Computed values

baddeleyite (zirconia), defect pair of a F-on-O substitution and a Cl-on-O substitution (F_{O}–Cl_{O}), charge -1, spin 1/2, on the O site with 3 Zr at a mean 2.09 Å and the O site with 3 Zr at a mean 2.09 Å, about C1 symmetry, nucleus: Zr with 7 O at 2.06 to 2.29 Å, 3.26 Å from the atom with the most spin by DD-PBE0 on HSE06 geometries (remark: not checked against measurements; this charge is never the stable one) -> quadrupole coupling eQVzz/h of ⁹¹Zr -20.6 MHz